Simulation summary

| Compound | Space group | Case | Method | Result |
|---|---|---|---|---|
| boron arsenide | - | (110)-oriented slab, about 12 Å thick | hybrid DFT (HSE06) | electron affinity χ 4.66 eV |
| CoNi₂Au₆Ga₆ | R3 | - | HISS | N(E) within ~0.4 eV of E_F 0.327 states/eV per atom |
| LaSc₂Ga₂ | I4/mmm | (100) slab, 6.6 Å film | DFT-PBEsol | surface formation energy 1.35 J/m2 |
| La5Au | P4/mmm | - | DFT (r2SCAN) | N(E) within ~0.2 eV of E_F 1.383 states/eV per atom |